Computed values

r2SCAN+rVV10 predicts that BiCu4O3 (P-1, #2) has a crystallographic density Dx of 8.17 g/cm³, a decomposition energy ΔEd (compound minus competing phases) of 116 meV/atom, an E_coh of 4.07 eV per atom and a Fermi-level density of states of 0.20 per eV per atom.